{"formula": "hydroxylated bixbyite In2O3(111), with 3.4 bridging OH per nm²", "case": "surface In atom (bonded to 5 O, and to N of the adsorbate; 1.7 Å below the adsorbate-free surface's top heavy atom; one of 3 alike) beside the adsorbed product of the step OH* + N2H4 → NHNH2* + H2O, coverage 0.56 per nm²", "xc": "r2SCAN+rVV10", "remark": "the product may have lower forms", "d_min(In–O) [angstrom]": 2.12, "distance from In to its farthest bonded O neighbor [angstrom]": 2.24, "d(In–N_ads) [angstrom]": 2.39}
{"formula": "lone Ni adatom at a square-microfaceted A step on Os(0001)", "xc": "r2SCAN+rVV10", "remark": "this method missed its lab check on barriers", "Ed for hopping along the lower side of the step edge [eV]": 0.985, "hopping barrier for interlayer transport down the step, measured from the upper-edge site [eV]": 0.550}
{"formula": "carbon (C)", "sg": "Fd-3m", "case": "substitutional sodium (NaC), charge -1, spin 1, about C2v symmetry, nucleus: C with 4 C at 1.52 to 1.55 Å, 2.25 Å from the atom with the most spin, mean of 4 alike", "xc": "DFT-HSE06", "¹³C isotropic hyperfine parameter a_iso [MHz]": 20.6, "dipolar ¹³C hyperfine coupling constant T (A∥ = a_iso + 2T) [MHz]": 2.37, "atomic spin population (Voronoi partitioning) [electrons]": 0.038, "l = 0 projected spin population in the atom's PAW sphere [electrons]": 0.006, "integrated p spin density inside the atomic PAW sphere [electrons]": 0.021}
{"formula": "monoclinic HfO2", "sg": "P21/c", "case": "Ba on Hf's site next to interstitial H, net spin 1 μB at charge -2 and 0 μB at charge -3", "xc": "DD-r2SCAN", "remark": "one charge is never the lowest (negative U); such values missed their lab check", "lattice relaxation energy in charge state -2, starting from the relaxed structure of charge state -3 [eV]": 1.53, "SHR in charge state -2, from the geometry of charge state -3": 52, "effective phonon energy at charge -2, -2/-3 configuration coordinate [meV]": 26, "lattice relaxation energy in charge state -3, starting from the relaxed structure of charge state -2 [eV]": 2.09, "SHR in charge state -3, from the geometry of charge state -2": 64, "effective phonon energy at charge -3, -2/-3 configuration coordinate [meV]": 30}
{"formula": "BAs (F-43m) at 6.25% Ge occupancy of the As site (2.3×10²¹ Ge atoms per cm³)", "case": "neutral dopants in a periodic supercell, undoped r2SCAN lattice parameters, without SOC", "xc": "DFT-r2SCAN", "remark": "not checked against measurements", "scattering potential of the dopant for valence band holes (product of cell volume and r.m.s. matrix element, wave vector change 0.93 Å⁻¹, 0.52 eV from the band edge) [eV Å³]": 75}
{"formula": "theta-alumina", "case": "hafnium–vacancy defect pair (HfAl–VAl), lowest-energy structure taken separately for each charge", "xc": "DFT-r2SCAN", "remark": "the spin is unsure; the supercell may bias an open shell's anisotropy; not checked against measurements", "strain derivative of the formation energy in charge state 0 under tensile biaxial strain in the (001) plane [meV/%]": -155, "strain derivative of the defect formation energy under uniaxial tension along [100], charge state 0 [meV/%]": -197}
{"formula": "aqueous-phase complex formation equilibrium [Ce(H2O)8]³⁺ + C6H4NO2⁻ ⇄ [Ce(C6H4NO2)(H2O)7]²⁺ + H2O", "case": "ligand, in any protonation state: picolinate", "xc": "LC-ωPBE-D3(BJ)/SMD//B3LYP-D4 with no outer waters", "remark": "the same calculation in ωB97M-V/SMD missed its lab check; the method's mean absolute error on like measurements is 10.4 log units", "log K for binding at 25 °C": 8.3}
{"formula": "reaction of NH2O⁻ with GeH2(GeH3)-H (a germanium cluster model) in water that breaks the Ge–H bond", "case": "3 additional explicit water molecules, 1 M etchant, associative mechanism", "xc": "ωB97M-V/C-PCM//B3LYP-D4", "remark": "this method missed its lab check; the change with temperature is unreliable; ωB97M-V's barriers for Ge and SiGe are far above those from measured etch rates", "log10 of the per-bond transition state theory rate in s⁻¹ at 80 °C in 1 M etchant": -6.7}
{"formula": "bilayer of GaSe-type Ga2SSe (Se-Ga-Ga-S from the bottom) on GaSe-type Ga2SSe (S-Ga-Ga-Se from the bottom) in AbbA AccA stacking", "case": "stacking listed bottom to top, anions in uppercase", "xc": "r2SCAN+rVV10", "remark": "not checked against measurements", "ΔE relative to AbbA BaaB stacking [meV per unit cell]": 62.01, "interlayer gap Δz between the interfacial atomic planes [angstrom]": 3.941}
{"formula": "bare Mo(110)", "case": "band of the antisymmetric Mo-O stretch of O bonded to C and three Mo (mixed with the skeletal bend at Mo bonded to 10 Mo and O; one mode per cell) at the reacting site before the step OMe* + H* → MeOH (earlier: MeOH dissociates at a bond to H), 1.1 nm² cell", "xc": "r2SCAN+rVV10", "mean internuclear distance r of the bonds taking part in the stretch [angstrom]": 2.205, "Cartesian force constant of the bonded pair projected onto the bond axis [eV/Å²]": 4.4, "share of the assigned vibration in the band [%]": 63}
{"formula": "initially clean β-Si3N4(10-10) surface after adsorption of 4.5 HBr molecules per nm²", "case": "cell area 1.32 nm²", "xc": "r2SCAN+rVV10", "remark": "a rebuilt layer, which a real surface needn't reach", "mean Bader charge before modification of surface N bonded to 1 H of the added atoms [e]": -2.28, "final-state mean Bader charge of surface nitrogen bonded to 1 added H [e]": -2.01, "mean interatomic distance, prior to modification, along the N–Si back bonds that stay intact, for surface N binding 1 added H [angstrom]": 1.614, "mean bond distance from surface N carrying 1 added H to its back-bonded Si neighbors, intact bonds, after modification [angstrom]": 1.706}
{"formula": "clean (100)-oriented TiN surface", "case": "N atom (in C4H10N; bonded to H and C, and to Ti of the surface) of the adsorbed product of the step SiH2(NHtBu)2 → SiH2(NHtBu)* + NHtBu*, adsorbed at a surface density of 0.86 × 10¹⁴ per cm²", "xc": "r2SCAN on r2SCAN+rVV10 geometries", "remark": "the program warned about the relaxation's electronic state; the product may have lower forms; the hole is probably overscreened in this small cell", "Bader charge of N with the core hole (hole charge included) [e]": -1.23, "core-hole-induced increase in the adsorbate's Bader electron count (overestimates CT)": 0.52}